When Cu$_{3}$YLa$_{2}$O$_{6}$ (space group C2/m) is calculated with DFT (r2SCAN), the E$_{form}$ is -2.57 eV/atom.
When Sn$_{7}$Ge$_{3}$PbSi (space group P3m1) is calculated with HSE12, the calculated energy band gap is 0.00 eV.